{"compound": "BaSrHfTiO6", "space_group": "F-43m", "method": "PW91", "remark": "doubtful", "directional harmonic mean hole mass ⟨1/mh*⟩⁻¹ [m₀]": 1.189}
{"compound": "rhombohedral AgBiF4", "space_group": "#166", "system": "keeping the NaBiF4 lattice", "method": "DFT (LDA)", "remark": "doubtful", "directional harmonic mean hole mass ⟨1/mh*⟩⁻¹ [m₀]": 2.883}
{"compound": "Ge2HfTiO6", "space_group": "P4/mmm", "method": "PBEsol+U", "remark": "doubtful", "directional harmonic mean hole mass ⟨1/mh*⟩⁻¹ [m₀]": 1.562}
{"compound": "InGaAl2Se6", "space_group": "R3", "system": "-1% uniaxial strain along [11-20]", "method": "DFT-PBEsol", "remark": "doubtful: the gap is so narrow that the bands may be inverted", "directional harmonic mean hole mass ⟨1/mh*⟩⁻¹ [m₀]": 0.468}
{"compound": "cubic TlCl", "space_group": "#216", "lab value": "TlCl (CsCl structure, Pm-3m): hole mass = 0.98 m_e (along perpendicular, polaron mass, X point)", "method": "DFT (r2SCAN)", "directional harmonic mean hole mass ⟨1/mh*⟩⁻¹ [m₀]": 1.658}
{"compound": "wolframite-type MgWO4", "space_group": "P2/c", "system": "+1.6% biaxial strain in the (100) plane, other dimensions held", "method": "DFT (r2SCAN)", "remark": "doubtful", "directional harmonic mean hole mass ⟨1/mh*⟩⁻¹ [m₀]": 4.141}
{"compound": "tetragonal ordered Cd0.2Zn0.8Se", "space_group": "#119", "system": "biaxially strained by -1% in the (100) plane", "method": "DFT-PBEsol", "directional harmonic mean hole mass ⟨1/mh*⟩⁻¹ [m₀]": 0.208, "E_strained − E_unstrained [meV per atom]": 1.808, "mean in-plane stress (negative in compression) [GPa]": -1.122}
{"compound": "cubic Ga3BAs4", "space_group": "#215", "method": "DFT (r2SCAN)", "directional harmonic mean hole mass ⟨1/mh*⟩⁻¹ [m₀]": 0.170}
{"compound": "ScZnAlO4", "space_group": "R3m", "system": "-3.6% biaxial strain in the (0001) plane", "method": "DFT (r2SCAN)", "remark": "doubtful", "directional harmonic mean hole mass ⟨1/mh*⟩⁻¹ [m₀]": 1.838}
{"compound": "cubic TiSi3Ge4", "space_group": "#215", "method": "DFT-PBE", "directional harmonic mean hole mass ⟨1/mh*⟩⁻¹ [m₀]": 7.274, "Hill-averaged shear modulus GH [GPa]": 22.67, "aggregate Young's modulus Y (VRH) [GPa]": 61.07, "elastic constant C11 [GPa]": 92.19, "elastic constant C12 [GPa]": 53.48}
{"compound": "orthorhombic ordered Sn0.5Si0.5O2", "space_group": "#22", "system": "(001) biaxial strain, ε∥ = -3%, ε⊥ = 0", "method": "DFT-PBE", "remark": "doubtful", "directional harmonic mean hole mass ⟨1/mh*⟩⁻¹ [m₀]": 2.159}
{"compound": "monoclinic ordered Ge0.5Si2.5N4", "space_group": "#6", "method": "PBE+D3(BJ)", "directional harmonic mean hole mass ⟨1/mh*⟩⁻¹ [m₀]": 1.051}
{"compound": "anti-CdCl2-type Cs2O", "space_group": "#166", "method": "DFT-PBEsol", "directional harmonic mean hole mass ⟨1/mh*⟩⁻¹ [m₀]": 2.218}
{"compound": "tetragonal SrBi2Ta2O9", "system": "at 4 GPa", "method": "AM05", "directional harmonic mean hole mass ⟨1/mh*⟩⁻¹ [m₀]": 1.477}
{"compound": "Ag3VO4", "space_group": "C2/c", "method": "DFT (LDA)", "directional harmonic mean hole mass ⟨1/mh*⟩⁻¹ [m₀]": 1.214}
{"compound": "In2GaAlN4", "space_group": "Pm", "method": "DFT (LDA)", "directional harmonic mean hole mass ⟨1/mh*⟩⁻¹ [m₀]": 0.353}